| compound | space group | functional | remark | magnetic moment [Bohr magnetons per atom] | expt. |
|---|---|---|---|---|---|
| monoclinic Zr$_4$N$_3$ | No. 12 | PBEsol | - | 0.00 | - |
| GaSb | I4/mmm | r2SCAN+rVV10 | - | 0.00 | - |
| Mg32Rh31InSi32 | Cm | r2SCAN | - | 0.00 | - |
| orthorhombic Zr$_2$Ir$_3$Si$_4$ | No. 64 | PBEsol | - | 0.00 | - |
| MAX-phase Ti$_2$GaN | - | PBEsol | - | 0.00 | - |
| triclinic Ag$_{18}$Bi$_5$RuSe$_{18}$ | No. 1 | r2SCAN+rVV10 | - | 0.00 | - |
| monoclinic Ta$_6$O | No. 12 | r2SCAN | - | 0.00 | - |
| hexagonal Ti$_3$C$_2$Bi | No. 194 | r2SCAN | - | 0.00 | - |
| orthorhombic GaSbO$_4$ | No. 65 | PBEsol | - | 0.00 | - |
| monoclinic Mn$_2$NbS$_6$ | No. 12 | r2SCAN | the magnetic order is undecided | 0.58 | - |
| tetragonal Pt$_7$SnSb$_2$ | No. 139 | r2SCAN | - | 0.00 | - |
| Zr3MnFe8 | R3m | r2SCAN | - | 1.57 | - |
| tetragonal MgZn$_3$Se$_4$ | No. 121 | r2SCANh | - | 0.00 | - |
| Dion–Jacobson CsBa$_2$Ta$_3$O$_{10}$ | - | r2SCAN | - | 0.00 | - |
| rhombohedral BaSn$_3$O$_4$ | No. 166 | r2SCAN | - | 0.00 | - |
| SrCu2O4 | I41/a | PBEsol | - | 0.00 | - |
| trigonal K$_4$Zr$_5$O$_{12}$ | No. 164 | HSE06 | - | 0.00 | - |
| orthorhombic CaTi$_2$SnO$_6$ | No. 26 | r2SCAN | - | 0.00 | - |
| Y2ZnSe4 | Fd-3m | r2SCAN+rVV10 | - | 0.00 | - |
| Y3N2 | R-3m | r2SCAN+D4 | - | 0.00 | - |
| Th2Zn17-type Y$_2$Co$_{17}$ | - | r2SCAN | - | 1.51 | saturation moment per atom 1.42 μB (Th2Zn17 type) |
| orthorhombic NaLuCl$_4$ | No. 60 | r2SCAN | - | 0.00 | - |
| MgMn5O8 | I-4m2 | r2SCAN+U | the magnetic order is undecided | 0.36 | - |
| monoclinic SrLa$_2$WO$_7$ | No. 14 | r2SCAN | - | 0.00 | - |